YAsSe(010) (space group Pnma, No. 62), 3.9 Å thick film by DFT-PBEsol => mean distance to the nearest neighbour 2.677 Å, distance between the film's outermost nuclei 3.281 Å, shortest distance between two atoms 2.583 Å
Ga3Al2N2Sb3(010) (space group Cm, No. 8), 3.8 Å thick film by DFT-r2SCAN => mean distance to the nearest neighbour 2.163 Å, distance between the film's outermost nuclei 3.885 Å, shortest distance between two atoms 1.847 Å
ordered W0.75Mo0.25C(11-20) (space group P-6m2, No. 187), 4.3 Å thick film by DFT-r2SCAN => mean distance to the nearest neighbour 2.078 Å, distance between the film's outermost nuclei 2.718 Å, shortest distance between two atoms 2.035 Å
Mn2CoO6 (space group C2/m, No. 12), 2D sheet, number of layers: 1 by r2SCAN+D3(BJ) (remark: not the ground state) => mean distance to the nearest neighbour 1.879 Å, height between the outermost atoms 1.903 Å, lattice constant a 2.838 Å, lattice constant b 14.65 Å
LaScP2(10-10) (space group R-3m, No. 166), 11.5 Å thick film by DFT-PBEsol => mean distance to the nearest neighbour 2.605 Å, distance between the film's outermost nuclei 10.56 Å, shortest distance between two atoms 2.274 Å
RbCuFCl2(100) (space group I4/mcm, No. 140), 14.6 Å thick film by DFT-r2SCAN => mean distance to the nearest neighbour 2.322 Å, distance between the film's outermost nuclei 14.13 Å, shortest distance between two atoms 1.950 Å
V6Au, (10-10) surface slab, slab thickness ca. 10 Å, Miller indices {541} in the underlying cubic lattice, Mn substitution at the outermost V positions by DFT-PBEsol => mean distance to the nearest neighbour 2.392 Å, height between the outermost atoms 8.389 Å, distance from a replaced site to the nearest atom of the rest of the film 2.128 Å
SmCoGe, (100) film, about 11 Å thick, with Sn for the outermost Ge by DFT-PBEsol (remark: doubtful) => mean distance to the nearest neighbour 2.496 Å, height between the outermost atoms 10.67 Å, distance from a replaced site to the nearest atom of the rest of the film 2.541 Å
PdZrSb2(100) (space group P4/nmm, No. 129), 8.5 Å thick film by DFT-r2SCAN => mean distance to the nearest neighbour 2.783 Å, distance between the film's outermost nuclei 6.883 Å, shortest distance between two atoms 2.589 Å
Hf3Zr3AuSb2(10-10) (space group P-62m, No. 189), 20.0 Å thick film by DFT-r2SCAN => mean distance to the nearest neighbour 2.860 Å, distance between the film's outermost nuclei 18.29 Å, shortest distance between two atoms 2.680 Å
GdTlTe2 (space group R-3m), (11-20) surface, 8.8 Å film by DFT-PBEsol => mean distance to the nearest neighbour 3.047 Å, distance between the film's outermost nuclei 6.813 Å, shortest distance between two atoms 2.944 Å
Mn3Co(100) (space group I4/mmm, No. 139), 6.9 Å thick film by DFT-PBEsol (remark: doubtful) => mean distance to the nearest neighbour 2.341 Å, distance between the film's outermost nuclei 6.272 Å, shortest distance between two atoms 2.294 Å
InAl2B2As5 (space group R3m), (11-20) surface, 5.7 Å film by DFT-r2SCAN => mean distance to the nearest neighbour 2.190 Å, distance between the film's outermost nuclei 5.005 Å, shortest distance between two atoms 1.774 Å
BeAg2SnS4 (space group I-42m), (100) surface, 10.5 Å film by DFT-HSE06 => mean distance to the nearest neighbour 2.282 Å, distance between the film's outermost nuclei 10.19 Å, shortest distance between two atoms 2.135 Å
YRh3P(100) (space group I4mm, No. 107), 5.9 Å thick film by DFT-r2SCAN => mean distance to the nearest neighbour 2.354 Å, distance between the film's outermost nuclei 4.152 Å, shortest distance between two atoms 2.183 Å
TaIr2, (010) film, about 12 Å thick, with Rh for the outermost Ir by DFT-PBEsol => mean distance to the nearest neighbour 2.693 Å, height between the outermost atoms 9.802 Å, distance from a replaced site to the nearest atom of the rest of the film 2.712 Å
SrNiSiN (space group P4/nmm), (100) surface, 7.5 Å film by DFT-r2SCAN => mean distance to the nearest neighbour 2.025 Å, distance between the film's outermost nuclei 5.821 Å, shortest distance between two atoms 1.664 Å
Rb2CdF2Cl2, (100) surface slab, slab thickness of about 9 Å, indexed in the ordered cell, Cd atoms nearest the surface replaced with Cu by DFT-PBEsol => mean distance to the nearest neighbour 2.414 Å, height between the outermost atoms 6.978 Å, distance from a replaced site to the nearest atom of the rest of the film 2.132 Å
Sc4GeS3, (100) surface slab, thickness ≈ 8 Å, Y substituted for the outermost Sc by DFT-PBEsol => mean distance to the nearest neighbour 2.606 Å, height between the outermost atoms 6.216 Å, distance from a replaced site to the nearest atom of the rest of the film 2.582 Å
V3Mo2Rh(110) (space group P4/mmm, No. 123), 6.4 Å thick film by DFT-r2SCAN => mean distance to the nearest neighbour 2.552 Å, distance between the film's outermost nuclei 4.263 Å, shortest distance between two atoms 2.503 Å
NiPS(110) (space group P21/c, No. 14), 7.7 Å thick film by DFT-r2SCAN => mean distance to the nearest neighbour 2.144 Å, distance between the film's outermost nuclei 7.407 Å, shortest distance between two atoms 2.089 Å
TiFe2Al5(100) (space group I4/mmm, No. 139), 7.8 Å thick film by DFT-r2SCAN => mean distance to the nearest neighbour 2.567 Å, distance between the film's outermost nuclei 5.941 Å, shortest distance between two atoms 2.415 Å
Fe2Co2Pd, (101) surface slab, slab thickness of about 11 Å, indexed in the ordered cell, Co atoms nearest the surface replaced with Pt by DFT-PBEsol => mean distance to the nearest neighbour 2.420 Å, height between the outermost atoms 10.77 Å, distance from a replaced site to the nearest atom of the rest of the film 2.489 Å
AuCuIn, (001) film, about 14 Å thick (on the ordered crystal's own axes), with Al for the outermost In by DFT-PBEsol => mean distance to the nearest neighbour 2.647 Å, height between the outermost atoms 10.35 Å, distance from a replaced site to the nearest atom of the rest of the film 2.608 Å
Sc4OsCl4 (space group C2/c), (001) surface, 12.1 Å film by DFT-r2SCAN => mean distance to the nearest neighbour 2.582 Å, distance between the film's outermost nuclei 15.26 Å, shortest distance between two atoms 2.424 Å
Ru4Co, (0001) surface slab, slab thickness ca. 11 Å, Miller indices {111} in the underlying cubic lattice, Fe substitution at the outermost Ru positions by DFT-PBEsol => mean distance to the nearest neighbour 2.553 Å, height between the outermost atoms 8.200 Å
Zr2TiGe2 (space group P4/mbm), (101) surface, 11.6 Å film by DFT-r2SCAN => mean distance to the nearest neighbour 2.657 Å, distance between the film's outermost nuclei 10.80 Å, shortest distance between two atoms 2.529 Å
Sc3NiAl5(10-10) (space group P-62m, No. 189), 11.6 Å thick film by DFT-r2SCAN => mean distance to the nearest neighbour 2.614 Å, distance between the film's outermost nuclei 10.15 Å, shortest distance between two atoms 2.533 Å
Ni5Ga2Si(100) (space group I4/mmm, No. 139), 5.4 Å thick film by DFT-r2SCAN => mean distance to the nearest neighbour 2.390 Å, distance between the film's outermost nuclei 4.197 Å, shortest distance between two atoms 2.310 Å
ScIrCoIn(110) (space group F-43m, No. 216), 6.7 Å thick film by DFT-r2SCAN => mean distance to the nearest neighbour 2.593 Å, distance between the film's outermost nuclei 4.948 Å, shortest distance between two atoms 2.451 Å
Mg3CuAl3Ge2(10-10) (space group P-62m, No. 189), 5.8 Å thick film by DFT-r2SCAN => mean distance to the nearest neighbour 2.625 Å, distance between the film's outermost nuclei 4.411 Å, shortest distance between two atoms 2.568 Å
Mg4Pd2GaAl(11-20) (space group P-6m2, No. 187), 6.6 Å thick film by DFT-r2SCAN => mean distance to the nearest neighbour 2.646 Å, distance between the film's outermost nuclei 4.749 Å, shortest distance between two atoms 2.416 Å